Calculations on the Σ3 (111)[1-10] symmetric tilt grain boundary (coherent twin) in fcc Ir with LAK + Landauer transport (remark: the same calculation in r2SCAN missed its lab check) yield a resistance–area product (RA) of 0.0989 fΩ m², a mean reflection coefficient for electrons of 15.5 % and a Landauer G/A of 1.571 ×10¹⁵ S/m².